1. HfZrO4 (Pc), Ta on Hf's site next to interstitial H, polar orthorhombic phase, Hf and Zr in alternate (001) planes, charge +1, spin 1/2, about C1 symmetry, nucleus: O with 1 Ta at 2.13 Å, 2 Zr at 2.16 to 2.26 Å, 1 Hf at 2.26 Å and 1 H at 2.43 Å, 2.13 Å from the atom with the most spin: DD-PBE0 on HSE06 geometries (remark: this charge is never the stable one) ¹⁷O Fermi contact term 1.46 MHz, axial component of the ¹⁷O hyperfine tensor, (A∥ − A_iso)/2 -4.01 MHz, oxygen-17 quadrupole coupling constant (QCC) 0.94 MHz, ∫(ρ↑ − ρ↓) dV over the atom's Voronoi cell 0.039 electrons
2. B1 MgO, Pd at the Mg position, charge -1, spin 1/2, about D4h symmetry, nucleus: O with 5 Mg at 1.92 to 2.08 Å and 1 Pd at 2.38 Å, 2.38 Å from the atom with the most spin, mean of 2 alike: r²SCAN on HSE06 geometries (remark: in a test radical the isotropic part was over 25% off the all-electron value) ¹⁷O Fermi contact term 10.3 MHz, axial component of the ¹⁷O hyperfine tensor, (A∥ − A_iso)/2 0.19 MHz
3. alpha-quartz GeO₂, Y at the Ge position, charge 0, spin 1/2, about C1 symmetry, nucleus: O with 1 Ge at 1.70 Å and 1 Y at 2.08 Å, 2.87 Å from the atom with the most spin: r²SCAN on HSE06 geometries (remark: a lower, rearranged state exists; in a test radical the isotropic part was over 25% off the all-electron value) ¹⁷O Fermi contact term -16.5 MHz, axial component of the ¹⁷O hyperfine tensor, (A∥ − A_iso)/2 -14.9 MHz
4. baddeleyite-type HfO₂, Ti–O defect pair (Ti_Hf–Oᵢ), charge -1, spin 1/2, about C1 symmetry, nucleus: O with 3 Hf at 2.05 to 2.10 Å, 4.43 Å from the atom with the most spin: r²SCAN on HSE06 geometries (remark: this charge is never the stable one; in a test radical the isotropic part was over 25% off the all-electron value) ¹⁷O Fermi contact term -6.71 MHz, axial component of the ¹⁷O hyperfine tensor, (A∥ − A_iso)/2 -3.86 MHz
5. hexagonal La2O3 (P-3m1), Cr on La's site, charge -2, spin 5/2, about C1 symmetry, nucleus: O with 3 La at 2.35 to 2.36 Å and 1 Cr at 2.63 Å, 2.63 Å from the atom with the most spin: hybrid DFT (HSE06) (remark: this charge is never the stable one; the ground state is unsure) ¹⁷O Fermi contact term -4.65 MHz, axial component of the ¹⁷O hyperfine tensor, (A∥ − A_iso)/2 -0.31 MHz, oxygen-17 quadrupole coupling constant (QCC) -1.58 MHz, EFG asymmetry (Vxx − Vyy)/Vzz 0.52, ∫(ρ↑ − ρ↓) dV over the atom's Voronoi cell 0.041 electrons, PAW-sphere s spin population of the atom 0.002 electrons
6. zincite (ZnO), Cu–S defect pair (Cu_Zn–S_O), charge +1, spin 1, about Cs symmetry, nucleus: O with 4 Zn at 1.95 to 1.98 Å, 5.34 Å from the atom with the most spin, mean of 2 alike: r²SCAN on HSE06 geometries (remark: another electronic state than HSE06's; in a test radical the isotropic part was over 25% off the all-electron value) ¹⁷O Fermi contact term -3.27 MHz, axial component of the ¹⁷O hyperfine tensor, (A∥ − A_iso)/2 -1.97 MHz
7. monoclinic Ga₂O₃, Ca–N defect pair (Ca_Ga–N_O), charge +3, spin 1/2, on the O site with 3 Ga at a mean 1.91 Å and the Ga site with 6 O at a mean 2.00 Å, about C1 symmetry, nucleus: O with 1 N at 1.36 Å and 2 Ga at 2.02 to 2.15 Å, 1.36 Å from the atom with the most spin: DD-PBE0 on HSE06 geometries ¹⁷O Fermi contact term -17.0 MHz, axial component of the ¹⁷O hyperfine tensor, (A∥ − A_iso)/2 -23.1 MHz, ∫(ρ↑ − ρ↓) dV over the atom's Voronoi cell 0.120 electrons
8. bixbyite In₂O₃, Os at the In position, charge +3, spin 1, on the In site with 6 O at a mean 2.19 Å, about C2 symmetry, nucleus: O with 1 Os at 1.87 Å and 3 In at 2.34 to 2.43 Å, 1.87 Å from the atom with the most spin, mean of 2 alike: PBEsol on HSE06 geometries ¹⁷O Fermi contact term -4.04 MHz, axial component of the ¹⁷O hyperfine tensor, (A∥ − A_iso)/2 5.48 MHz, oxygen-17 quadrupole coupling constant (QCC) 3.44 MHz, ∫(ρ↑ − ρ↓) dV over the atom's Voronoi cell 0.146 electrons
9. HfSiO4 (I41/amd), Ni on Hf's site, charge -2, spin 1, about C2v symmetry, nucleus: O with 1 Si at 1.61 Å, 1 Hf at 2.06 Å and 1 Ni at 2.13 Å, 2.13 Å from the atom with the most spin, mean of 2 alike: r²SCAN on HSE06 geometries (remark: in a test radical the isotropic part was over 25% off the all-electron value) ¹⁷O Fermi contact term -18.4 MHz, axial component of the ¹⁷O hyperfine tensor, (A∥ − A_iso)/2 -5.13 MHz
10. monoclinic ZrO₂, F–Nb defect pair (F_O–Nb_Zr), charge 0, spin 1, on the O site with 3 Zr at a mean 2.09 Å, about C1 symmetry, nucleus: O with 2 Zr at 2.04 to 2.07 Å and 1 Nb at 2.13 Å, 2.13 Å from the atom with the most spin: DD-PBE0 on HSE06 geometries ¹⁷O Fermi contact term 1.04 MHz, axial component of the ¹⁷O hyperfine tensor, (A∥ − A_iso)/2 -1.06 MHz, oxygen-17 quadrupole coupling constant (QCC) 0.70 MHz, ∫(ρ↑ − ρ↓) dV over the atom's Voronoi cell 0.036 electrons
11. cubic Y₂O₃, Ca–Ca defect pair (Ca_Y–Ca_Y), charge -1, spin 1/2, on the Y site with 6 O at a mean 2.28 Å and the Y site with 6 O at a mean 2.28 Å, about C1 symmetry, nucleus: O with 3 Y at 2.25 to 2.28 Å and 1 Ca at 2.31 Å, 2.93 Å from the atom with the most spin: r²SCAN on HSE06 geometries (remark: this charge is never the stable one; in a test radical the isotropic part was over 25% off the all-electron value) ¹⁷O Fermi contact term -11.0 MHz, axial component of the ¹⁷O hyperfine tensor, (A∥ − A_iso)/2 -12.2 MHz
12. InGaZnO4 (P2/m), W on In's site next to a vacancy of Zn, Ga and Zn ordered in rows, charge 0, spin 1/2, on the In site with 6 O at a mean 2.19 Å, about C1 symmetry, nucleus: O with 1 Ga at 1.92 Å, 2 In at 2.16 to 2.19 Å and 1 W at 2.60 Å, 2.6 Å from the atom with the most spin: DD-PBE0 on HSE06 geometries (remark: sensitive to the k-mesh; rough, as it's sensitive to the k-mesh) ¹⁷O Fermi contact term -17.1 MHz, axial component of the ¹⁷O hyperfine tensor, (A∥ − A_iso)/2 -1.47 MHz
13. α-Al₂O₃, Ca–Ge defect pair (Ca_Al–Ge_Al), charge +2, spin 1, about C1 symmetry, nucleus: O with 4 Al at 1.88 to 2.15 Å and 1 O at 2.13 Å, 7.14 Å from the atom with the most spin: DD-PBE0 on HSE06 geometries ¹⁷O Fermi contact term -32.3 MHz, axial component of the ¹⁷O hyperfine tensor, (A∥ − A_iso)/2 -41.1 MHz, oxygen-17 quadrupole coupling constant (QCC) -8.67 MHz, ∫(ρ↑ − ρ↓) dV over the atom's Voronoi cell 0.497 electrons
14. low quartz (SiO₂), Ge–Sn defect pair (Ge_Si–Sn_Si), charge -1, spin 1/2, about C1 symmetry, nucleus: O with 1 Si at 1.58 Å and 1 Sn at 1.98 Å, 1.98 Å from the atom with the most spin: DD-PBE0 on HSE06 geometries (remark: a lower, rearranged state exists) ¹⁷O Fermi contact term -38.4 MHz, axial component of the ¹⁷O hyperfine tensor, (A∥ − A_iso)/2 -2.85 MHz, oxygen-17 quadrupole coupling constant (QCC) -5.14 MHz, ∫(ρ↑ − ρ↓) dV over the atom's Voronoi cell 0.019 electrons
15. anatase TiO₂, Cr at the Ti position, charge +1, spin 1/2, about Cs symmetry, nucleus: O with 1 Cr at 1.90 Å and 2 Ti at 1.96 to 1.98 Å, 1.9 Å from the atom with the most spin, mean of 2 alike: PBEsol on HSE06 geometries ¹⁷O Fermi contact term 2.42 MHz, axial component of the ¹⁷O hyperfine tensor, (A∥ − A_iso)/2 -5.78 MHz, oxygen-17 quadrupole coupling constant (QCC) -2.91 MHz, ∫(ρ↑ − ρ↓) dV over the atom's Voronoi cell 0.024 electrons
16. zircon (ZrSiO₄), Al–Y defect pair (Al_Si–Y_Zr), charge -1, spin 1/2, about Cs symmetry, nucleus: O with 1 Si at 1.63 Å and 2 Zr at 2.13 to 2.31 Å, 2.74 Å from the atom with the most spin, mean of 2 alike: DD-PBE0 on HSE06 geometries ¹⁷O Fermi contact term -6.60 MHz, axial component of the ¹⁷O hyperfine tensor, (A∥ − A_iso)/2 -5.93 MHz, oxygen-17 quadrupole coupling constant (QCC) 2.89 MHz, ∫(ρ↑ − ρ↓) dV over the atom's Voronoi cell 0.031 electrons